Computed values

Compound  Case  Theory  Remark  Mo 3d5/2 BE shift relative to gas-phase MoO2Cl2 (Mo bonded to 2 O and 2 Cl) [eV]
diamond(111), with one H on each top C atom  Mo atom (in ClMoO2; bonded to 2 O and Cl, and to C of the surface) of the adsorbed product of the step C-H* + MoO2Cl2 → C-MoO2Cl* + HCl, coverage 1.14 per nm²  PBEsol ΔSCF on r2SCAN+rVV10 geometries  not checked against measurements; the product may have lower forms; less sure, as electrons probably drifted into a level that the hole pulls down; less sure for a transition metal in a compound  -4.00